DFT results

## amorphous InGaZnO4 of low density (5.53 g/cm³), Zn atom (bonded to 5 O; 3.85 Å from the defect) at interstitial H (charge +1; as a hydroxyl; nearest metals In at 2.6 Å, In at 2.7 Å, Zn at 2.8 Å, Zn at 3.0 Å and In at 3.1 Å)
LAK on r²SCAN geometries results
remark: such values missed their lab check; a learned potential made the glass
⁶⁷Zn quadrupolar coupling constant C_Q: -15.4 MHz

## methylated amorphous SiO2 with 2.8 × 10¹⁴ Si-CH3/cm² and 1.4 × 10¹⁴ OH/cm² (SiOCH model), reaction O-H* + TiBr4 → O-TiBr3* + HBr, 1.45 nm² cell, gas at 10 Pa
transition-state theory on r²SCAN+rVV10 results
remark: this method missed its lab check on sticking probabilities; one patch of a glass that a learned potential made; the slab may have a lower form
Arrhenius E_a of the reaction from the adsorbed state at 250 °C: 0.39 eV
log10 of the attempt frequency for reaction from the adsorbed state in s⁻¹ at 250 °C: 12.9
log10 of the surface reaction rate constant relative to the adsorbed state, k in s⁻¹, T = 250 °C: 9.1
log10 of the reverse rate constant in s⁻¹ at 250 °C: 7.1
log10 of the reaction probability at 250 °C: -4.0

## H2O* → OH* + H* on acac-precovered Ru(10-15) (1.8 acac/nm²), 1.69 nm² cell, acac: acetylacetonate
r²SCAN+rVV10//rev-vdW-DF2 results
remark: the same calculation in rev-vdW-DF2 missed its lab check on clean surfaces' barriers; the barrier may be far too high, as the path may not begin at the reactant's lowest pose; the clean surface's cell may differ in width
coverage-induced shift of the transition-state energy from its clean-surface value, both relative to the gas phase: 0.34 eV

## OH-terminated amorphous HfO2 (6.7 OH nm⁻²), reaction Hf(NMe2)4 → HfC8H24N4(H)* (in which the surface's O-H bond parts, with what it took from the surface in brackets; Hf(NMe2)4 = tetrakis(dimethylamido)hafnium) at a full inhibitor layer of hexamethyldisilazane (bound by SiMe3(NHSiMe3) + H* → SiC3H9* + SiC3H11N; 2.5 per nm²), 1.19 nm² cell
r²SCAN+rVV10 results
remark: one patch of a glass that a learned potential made
Bader charge on the reacting O atom in the transition state: -1.31 e
Bader charge on the reacting H atom in the transition state: 0.57 e
Bader charge on the reacting N atom in the transition state: -1.22 e

## H–Si(100)(2×1) with one Si–H bond per dimer atom, surface Si atom (bonded to 3 Si, and to In of the adsorbate; 1.2 Å below the adsorbate-free surface's top heavy atom; one of 2 alike) beside reacted InMe3 (split into CH3In (on Si) and 2 × CH3 (on Si)), coverage 0.85 per nm²
PBEsol ΔSCF on r²SCAN+rVV10 geometries results
remark: its lab check passed, but had no case like this; other products may be lower
E_B(Si 2p3/2) (adsorbate-free surface E_vac = 0, calibrated to one experimental line): 103.82 eV
Si 2p3/2 relative binding energy (substrate line set to zero): -0.17 eV